DFT results

r2SCAN+rVV10 gives a C atom (in C2H8HfInO3; bonded to 3 H and In; one of 2 alike) of the adsorbed product of the step Hf-O-H* + InMe3 → Hf-O-InMe2* + CH4 (earlier: HfCl4 binds at O-H and loses Cl as HCl, then H2O replaces the grafted group's Cl with OH, releasing HCl (three times)) on (101)-oriented α-cristobalite SiO$_2$ with a single-silanol surface concentration of 4.9 × 10¹⁴ cm⁻² (coverage 0.61 per nm²) (remark: the product may have lower forms) a d_C-H of 1.09 angstrom, a d_C-In of 2.14 angstrom and a height h above the top non-H atom of the adsorbate-free slab of 2.0 angstrom.